optB88-vdW//rev-vdW-DF2 run on dissociation of adsorbed CH3CH into adsorbed CH3 and CH on Si-terminated hexagonal MoSi2(10-11) (remark: not checked against measurements) finished: reaction energy (each species adsorbed separately) = 0.02 eV
rev-vdW-DF2 run on reaction W(CH3)Cl5* + H* → WCl5* + CH4* on the W(110) surface (remark: this method puts whole depositions too far uphill) finished: reaction energy (each species adsorbed separately) = -2.44 eV
r²SCAN + SOC + Boltzmann transport with a constant mean free path run on Al13Os4 in C2/m, r²SCAN geometry, b < c < a setting (remark: the same calculation in r2SCAN missed its lab check; so anisotropic that a polycrystal's value can lie far from the mean) finished: apparent carrier density from the size of the mean Hall coefficient at 295 K = 0.941 ×10²² cm⁻³, Hall mobility at 295 K per nm of mean free path = 2.46 cm²/(V s)
r²SCAN+rVV10 run on initially bare Ru(0001), after adsorbing 15.9 S per nm², reaction 1/2 S2(g) → S(surface), 0.76 nm² cell (remark: this method missed its lab check; a rebuilt layer, which a real surface needn't reach) finished: mean reaction energy (from zero up to this coverage) = -2.08 eV, mean reaction energy (from 11.9 per nm² up to this coverage) = -0.94 eV